According to r2SCAN meta-GGA, the (11-21) surface of BaAs (space group P-62m) (remark: may be polar) has a surface energy γ of 0.64 J/m^2. According to r2SCAN meta-GGA, the (01-11) surface plane of Li6MgZnP (space group P3m1) has a surface energy γ of 0.55 J/m^2. At the r2SCAN+rVV10 level, the (0001) surface plane of Ca3Sc8In3S16 (space group P6_3/mmc) shows a surface energy γ of 0.26 J/m^2. According to r2SCAN+rVV10, the (010) surface plane of GdSc22AlTe12S24 (space group Pmm2) has a surface energy γ of 0.54 J/m^2. At the r2SCAN meta-GGA level, the (201) surface plane of silver metaphosphate (AgPO3) (space group P2_1/c) shows a surface energy γ of 0.31 J/m^2. At the r2SCAN meta-GGA level, the (010) surface plane of K2Pt8P (space group Amm2) shows a surface energy γ of 1.11 J/m^2. According to r2SCAN meta-GGA, the (010) surface plane of Bi2Mg16Cd7Te23 (space group P1) has a surface energy γ of 0.33 J/m^2. According to r2SCAN+U, the (11-21) surface of CuBe3CoO5 (space group P63mc) (no spin) (remark: may be polar) has a surface energy γ of 1.91 J/m^2. At the r2SCAN meta-GGA level, the (0001) surface plane of ScMo2N4 (space group P6_3/mmc) shows a surface energy γ of 0.82 J/m^2. According to r2SCAN+rVV10, the (001) surface plane of TlBa2Ta3O10 (space group P4/mmm) (remark: may be polar) has a surface energy γ of 1.31 J/m^2. According to r2SCAN+rVV10, the (21-30) surface plane of hexagonal close-packed xenon has a surface energy γ of 0.07 J/m^2. According to r2SCAN meta-GGA, the (001) surface plane of Al32AsP31 (space group Pm) has a surface energy γ of 0.35 J/m^2. According to r2SCAN meta-GGA, the (201) surface plane of Nb5WOs2 (space group P-4m2) has a surface energy γ of 3.00 J/m^2. At the r2SCAN+U level, the (100) surface plane of Sr3FeGaO6 (space group Cmmm) shows a surface energy γ of 0.75 J/m^2. At the r2SCAN meta-GGA level, the (102) surface plane of CdZn(NH2)F3 (space group Pmn2_1) shows a surface energy γ of 0.46 J/m^2. According to r2SCAN meta-GGA, the (130) surface of Pt2PdSi (space group Cmcm) has a surface energy γ of 1.62 J/m^2.